DFT results

- CNH₂(a) → CNH(a) + H(a) on the W(110) facet: harmonic transition-state theory on RPBE//rev-vdW-DF2 log10(k1/s⁻¹), forward step, T = 200 °C 3.5, log10(k1/s⁻¹), forward step, T = 300 °C 5.3, log10(k1/s⁻¹), forward step, T = 400 °C 6.6, log10(k_rev/s⁻¹) at 300 °C, per site at unit coverages -0.2
- reaction Al(N(CH3)2)(EtCp)* → Al(N(CH3)2)* + (EtCp)* on Al-terminated RuAl(100): harmonic transition-state theory on optB88-vdW//rev-vdW-DF2 (remark: the same calculation in rev-vdW-DF2 missed its lab check on barriers) log10(k1/s⁻¹), forward step, T = 200 °C 6.4, log10(k1/s⁻¹), forward step, T = 300 °C 7.5, log10(k1/s⁻¹), forward step, T = 400 °C 8.3, log10(k_rev/s⁻¹) at 300 °C, per site at unit coverages 7.9
- reaction MoH2Cp2* → MoHCp2* + H* on Mo(321): harmonic transition-state theory on optB88-vdW//rev-vdW-DF2 (remark: the same calculation in rev-vdW-DF2 missed its lab check on barriers; the barrier may be too low, as DFT didn't follow the whole path; it probably has a faster way to split) log10(k1/s⁻¹), forward step, T = 200 °C 11.9, log10(k1/s⁻¹), forward step, T = 300 °C 12.1, log10(k1/s⁻¹), forward step, T = 400 °C 12.2, log10(k_rev/s⁻¹) at 300 °C, per site at unit coverages 2.8, log10 of the reactive uptake coefficient per gas-surface collision at T = 300 °C 0.0
- SiC* → C* + Si* on Ru(101̄5): harmonic transition-state theory on r2SCAN+rVV10//rev-vdW-DF2 (remark: the same calculation in rev-vdW-DF2 missed its lab check on barriers) log10(k1/s⁻¹), forward step, T = 200 °C 11.2, log10(k1/s⁻¹), forward step, T = 300 °C 11.5, log10(k1/s⁻¹), forward step, T = 400 °C 11.7, log10(k_rev/s⁻¹) at 300 °C, per site at unit coverages 1.8
- the reaction cyclo[CH(SiH3)CHCHCHCH]* → cyclo[CH(SiH2)CHCHCHCH]* + H* on Si-terminated PtSi(011) (axes b < a < c): harmonic transition-state theory on rev-vdW-DF2 (remark: this method missed its lab check on barriers; DFT didn't follow the whole path) log10(k1/s⁻¹), forward step, T = 200 °C 7.4, log10(k1/s⁻¹), forward step, T = 300 °C 8.1, log10(k1/s⁻¹), forward step, T = 400 °C 8.7, log10(k_rev/s⁻¹) at 300 °C, per site at unit coverages 1.0, log10 of the reactive uptake coefficient per gas-surface collision at T = 300 °C 0.0
- scission of surface-bound Ti(HCl)NCl₂ into surface-bound TiNCl₂ and HCl on the N/Ti termination of TiN(100): harmonic transition-state theory on optB88-vdW//rev-vdW-DF2 (remark: the same calculation in rev-vdW-DF2 missed its lab check on barriers; a bond is so stretched that an adsorbate may be little more than its pieces; freeing the products takes more than this barrier; a reactant or product has no intact minimum) log10(k1/s⁻¹), forward step, T = 200 °C 11.9, log10(k1/s⁻¹), forward step, T = 300 °C 12.1, log10(k1/s⁻¹), forward step, T = 400 °C 12.2
- reaction cyclo[CH2CH2CH2CH2CH]* → cyclo[CH2CH2CH2CHCH]* + H* on Si-terminated HfSi(210) (axes b < c < a): harmonic transition-state theory on r2SCAN+rVV10//rev-vdW-DF2 (remark: the same calculation in rev-vdW-DF2 missed its lab check on barriers) log10(k1/s⁻¹), forward step, T = 200 °C 9.5, log10(k1/s⁻¹), forward step, T = 300 °C 10.1, log10(k1/s⁻¹), forward step, T = 400 °C 10.6, log10(k_rev/s⁻¹) at 300 °C, per site at unit coverages 9.2
- dissociation of adsorbed MoO(NH₃)Cl₃ into adsorbed MoO(NH₃)Cl₂ and Cl on Mo/N-terminated β-Mo₂N(001): harmonic transition-state theory on r2SCAN+rVV10//rev-vdW-DF2 (remark: the same calculation in rev-vdW-DF2 missed its lab check on barriers) log10(k1/s⁻¹), forward step, T = 200 °C 7.2, log10(k1/s⁻¹), forward step, T = 300 °C 8.2, log10(k1/s⁻¹), forward step, T = 400 °C 8.9, log10(k_rev/s⁻¹) at 300 °C, per site at unit coverages 8.1
- H transfer to the surface, AlH₂(N(CH₃)₂)* → AlH(N(CH₃)₂)* + H*, on Al/Ni-terminated NiAl(110): harmonic transition-state theory on RPBE//rev-vdW-DF2 log10(k1/s⁻¹), forward step, T = 200 °C 12.6, log10(k1/s⁻¹), forward step, T = 300 °C 12.8, log10(k1/s⁻¹), forward step, T = 400 °C 12.9, log10(k_rev/s⁻¹) at 300 °C, per site at unit coverages 11.7, log10 of the reactive uptake coefficient per gas-surface collision at T = 300 °C 0.0
- CH₃C(CH₃)NH₂(a) → CH₃C(CH₃)NH(a) + H(a) on the Rh(111) facet: harmonic transition-state theory on r2SCAN+rVV10//rev-vdW-DF2 (remark: the same calculation in rev-vdW-DF2 missed its lab check on barriers; the slab's lower magnetic state isn't used) log10(k1/s⁻¹), forward step, T = 200 °C 1.6, log10(k1/s⁻¹), forward step, T = 300 °C 3.6, log10(k1/s⁻¹), forward step, T = 400 °C 5.0, log10(k_rev/s⁻¹) at 300 °C, per site at unit coverages 1.3
- SiHCl₃(a) → SiHCl₂(a) + Cl(a) on the Si-terminated (111) face of CoSi₂: harmonic transition-state theory on rev-vdW-DF2 (remark: this method missed its lab check on barriers) log10(k1/s⁻¹), forward step, T = 200 °C 1.5, log10(k1/s⁻¹), forward step, T = 300 °C 3.4, log10(k1/s⁻¹), forward step, T = 400 °C 4.8, log10(k_rev/s⁻¹) at 300 °C, per site at unit coverages -2.8, log10 of the reactive uptake coefficient per gas-surface collision at T = 300 °C -9.5
- reaction SiCl2OCH(CH2N(CH3)2)(CH3)* → dmap* + SiCl2* on Ni/Si-terminated NiSi(010) (axes b < a < c), dmap: 1-dimethylamino-2-propoxide: harmonic transition-state theory on r2SCAN+rVV10//rev-vdW-DF2 (remark: the same calculation in rev-vdW-DF2 missed its lab check on barriers; the surface itself rearranges) log10(k1/s⁻¹), forward step, T = 200 °C 5.9, log10(k1/s⁻¹), forward step, T = 300 °C 7.2, log10(k1/s⁻¹), forward step, T = 400 °C 8.1
- reaction Hacac* → acac* + H* on Al/Ir-terminated IrAl(110), Hacac: acetylacetone (enol), acac: acetylacetonate: harmonic transition-state theory on optB88-vdW//rev-vdW-DF2 (remark: the same calculation in rev-vdW-DF2 missed its lab check on barriers) log10(k1/s⁻¹), forward step, T = 200 °C 10.1, log10(k1/s⁻¹), forward step, T = 300 °C 10.5, log10(k1/s⁻¹), forward step, T = 400 °C 10.9, log10(k_rev/s⁻¹) at 300 °C, per site at unit coverages 4.2, log10 of the reactive uptake coefficient per gas-surface collision at T = 300 °C 0.0
- the reaction Al(CH3O)I2* → AlI2* + CH3O* on Al-terminated Al3Ta(110): harmonic transition-state theory on rev-vdW-DF2 (remark: this method missed its lab check on barriers; a stray imaginary mode, so a lower structure may lie near) log10(k1/s⁻¹), forward step, T = 200 °C 3.6, log10(k1/s⁻¹), forward step, T = 300 °C 5.3, log10(k1/s⁻¹), forward step, T = 400 °C 6.5, log10(k_rev/s⁻¹) at 300 °C, per site at unit coverages 11.1, log10 of the reactive uptake coefficient per gas-surface collision at T = 300 °C 0.0
- PH₃_ad → PH₂_ad + H_ad on δ-Ni₂Si (100) (Ni-terminated, axes b < a < c): harmonic transition-state theory on r2SCAN+rVV10//rev-vdW-DF2 (remark: the same calculation in rev-vdW-DF2 missed its lab check on barriers) log10(k1/s⁻¹), forward step, T = 200 °C 12.2, log10(k1/s⁻¹), forward step, T = 300 °C 12.2, log10(k1/s⁻¹), forward step, T = 400 °C 12.2, log10(k_rev/s⁻¹) at 300 °C, per site at unit coverages 8.4, log10 of the reactive uptake coefficient per gas-surface collision at T = 300 °C 0.0
- elementary reaction TaF₅* + H* → TaF₄* + HF* on ε-TaN(101̄1) with N termination: harmonic transition-state theory on RPBE//rev-vdW-DF2 (remark: a lower path, on which other bonds change too, may exist; only an estimate, as no saddle converged; a reactant or product has no intact minimum) log10 of the forward rate constant in site⁻¹ s⁻¹ at 200 °C and unit coverages -18.8, log10 of the forward rate constant in site⁻¹ s⁻¹ at 300 °C and unit coverages -13.1, log10 of the forward rate constant in site⁻¹ s⁻¹ at 400 °C and unit coverages -9.1
- cleavage of one H atom from adsorbed CH₂CCHCC to form CHCCHCC* and H* on the Sc/Si termination of ScSi(010) (axes chosen so that c < a < b): harmonic transition-state theory on r2SCAN+rVV10//rev-vdW-DF2 (remark: the same calculation in rev-vdW-DF2 missed its lab check on barriers) log10(k1/s⁻¹), forward step, T = 200 °C 2.8, log10(k1/s⁻¹), forward step, T = 300 °C 4.6, log10(k1/s⁻¹), forward step, T = 400 °C 5.9, log10(k_rev/s⁻¹) at 300 °C, per site at unit coverages 4.3
- reaction cyclo[CH(SiI3)CHCHCHCH]* → cyclo[CH(SiI2)CHCHCHCH]* + I* on Si-terminated hexagonal MoSi2(10-11): harmonic transition-state theory on optB88-vdW//rev-vdW-DF2 (remark: the same calculation in rev-vdW-DF2 missed its lab check on barriers) log10(k1/s⁻¹), forward step, T = 200 °C 6.5, log10(k1/s⁻¹), forward step, T = 300 °C 7.6, log10(k1/s⁻¹), forward step, T = 400 °C 8.4, log10 of the reactive uptake coefficient per gas-surface collision at T = 300 °C 0.0
- dissociation of adsorbed COOH into adsorbed CO and OH on the Si-terminated C54 TiSi₂(111) surface: harmonic transition-state theory on RPBE//rev-vdW-DF2 log10(k1/s⁻¹), forward step, T = 200 °C 7.8, log10(k1/s⁻¹), forward step, T = 300 °C 8.9, log10(k1/s⁻¹), forward step, T = 400 °C 9.7, log10(k_rev/s⁻¹) at 300 °C, per site at unit coverages -2.9
- reaction Ti(N(CH3)2)Cl* → Ti(N(CH3)2)* + Cl* on Al-terminated γ-TiAl(110): harmonic transition-state theory on optB88-vdW//rev-vdW-DF2 (remark: the same calculation in rev-vdW-DF2 missed its lab check on barriers) log10(k1/s⁻¹), forward step, T = 200 °C 1.9, log10(k1/s⁻¹), forward step, T = 300 °C 3.7, log10(k1/s⁻¹), forward step, T = 400 °C 5.0, log10(k_rev/s⁻¹) at 300 °C, per site at unit coverages 12.7
- reaction Mo((CH3)3CN)2(N(CH3)2)2* → Mo(CH3C(CH2)(CH3)N)((CH3)3CN)(N(CH3)2)2* + H* on Si-terminated Mo3Si(110): harmonic transition-state theory on rev-vdW-DF2 (remark: this method missed its lab check on barriers) log10(k1/s⁻¹), forward step, T = 200 °C -2.0, log10(k1/s⁻¹), forward step, T = 300 °C 0.7, log10(k1/s⁻¹), forward step, T = 400 °C 2.6, log10(k_rev/s⁻¹) at 300 °C, per site at unit coverages -0.6, log10 of the reactive uptake coefficient per gas-surface collision at T = 300 °C 0.0
- surface reaction of acac ligands with adsorbed NH₃ to adsorbed Hacac and NH₂ on Cu(111), Hacac: acetylacetone (enol), acac: acetylacetonate: harmonic transition-state theory on rev-vdW-DF2 (remark: this method missed its lab check on barriers; a lower minimum lies just before the saddle) log10 of the forward rate constant in site⁻¹ s⁻¹ at 200 °C and unit coverages 4.5, log10 of the forward rate constant in site⁻¹ s⁻¹ at 300 °C and unit coverages 5.8, log10 of the forward rate constant in site⁻¹ s⁻¹ at 400 °C and unit coverages 6.7
- CF₃C(O)O(a) → CF₂C(O)O(a) + F(a) on the Ir(111) facet: harmonic transition-state theory on optB88-vdW//rev-vdW-DF2 (remark: the same calculation in rev-vdW-DF2 missed its lab check on barriers; the barrier may be too low, as DFT didn't follow the whole path) log10(k1/s⁻¹), forward step, T = 200 °C -1.5, log10(k1/s⁻¹), forward step, T = 300 °C 1.0, log10(k1/s⁻¹), forward step, T = 400 °C 2.8, log10(k_rev/s⁻¹) at 300 °C, per site at unit coverages 4.4
- Ta(CH₃)₂Cl(a) → Ta(CH₃)₂(a) + Cl(a) on the Si-terminated (101̄2) face of TaSi₂: harmonic transition-state theory on r2SCAN+rVV10//rev-vdW-DF2 (remark: the same calculation in rev-vdW-DF2 missed its lab check on barriers; the surface itself rearranges) log10(k1/s⁻¹), forward step, T = 200 °C 5.3, log10(k1/s⁻¹), forward step, T = 300 °C 6.7, log10(k1/s⁻¹), forward step, T = 400 °C 7.7